First-principles data

- W2NbC2Si [Cm]: PBEsol lowest optical phonon frequency at Γ (imaginary shown as negative) 134.9 cm-1
- Y3LuB4 [Cm]: PBEsol longitudinal wave velocity of the polycrystalline aggregate 4.935 km s⁻¹, shear sound speed (polycrystalline) 2.992 km s⁻¹, elastic-constant Debye temperature TD 380.3 K
- Rb2ThPbSeS3 [Pm]: r2SCAN+SOC conduction-band effective mass 0.82 m_0
- rhombohedral La3N2 [R-3m]: r2SCAN+D3(BJ) density ρ 6.507 g/cm³, average nearest-neighbour interatomic distance 2.516 Å, a-axis lattice constant 3.678 Å, cell length c 29.06 Å, d_avg (La site to first-shell neighbours) 2.583 Å
- wurtzite aluminium nitride [P63mc], +2% [0001] uniaxial strain, lateral dimensions fixed: PET-OMAD-S (machine-learned potential) elastic strain energy 4.630 meV per atom, σ (uniaxial, tension positive) 7.067 GPa
- cubic MgScPdSn [F-43m]: HISS theoretical bandgap 0.00 eV
- tetragonal AgInBr4 [I-4], under 3 GPa: PET-MAD-S 1.6 (machine-learned potential) (remark: without LO-TO splitting) highest optical phonon frequency at Γ 236 cm-1
- cubic Pd3Zn [Pm-3m], -0.75% biaxial strain parallel to (001): r2SCAN+rVV10 density of states within about 0.2 eV of the Fermi energy 0.989 states/eV per atom, average Fermi velocity 3.700 10⁵ m/s
- L12 AuNi3: HSE06 (remark: without LO-TO splitting) highest optical phonon frequency at Γ 256 cm-1
- monoclinic Ca3La3Al2GaSi3 [C2]: TASK density of states within about 0.4 eV of the Fermi energy 0.388 states/eV per atom
- tetragonal BaSr3Zn2 [P4mm], [001] axis strained uniaxially by +1%: SevenNet-0 (machine-learned potential) mean atomic volume 40.2 Å^3/atom
- tetragonal tungsten monosulfide [I41md], at the lattice parameters of NbS: PBEsol theoretical bandgap 0.00 eV